The reaction Hf(NMe2)4 → Hf(NMe2)3* + NMe2* (Hf(NMe2)4 = tetrakis(dimethylamido)hafnium) at a full inhibitor layer of butanethiol (bound by BuSH → C4H9S* + H*; 0.8 per nm²) on bare amorphous HfO2 (1.19 nm² cell) was studied in ωB97M-V//r2SCAN+rVV10 (remark: not checked against measurements; an unconfirmed saddle; one patch of a glass that a learned potential made), where its transition-state energy (relative to the separated reactants) equals -2.13 eV, its activation barrier (from the adsorbed state) equals 1.47 eV and its shift of the transition-state energy by the inhibitor (inhibited less uninhibited surface, each at its best site) equals 1.65 eV.